{"compound": "monoclinic La6Ru2PdBr3", "space_group": "C2/m, No. 12", "method": "r2SCAN+rVV10", "shortest La–Ru bond length [Å]": 2.62, "shortest La–Pd bond length [Å]": 2.91, "shortest La–Br bond length [Å]": 3.27}
{"compound": "tetragonal Cu12Au3Ga", "space_group": "P4/mmm, No. 123", "method": "r²SCAN", "Fermi-level DOS including spin-orbit effects [per eV per atom]": 0.30}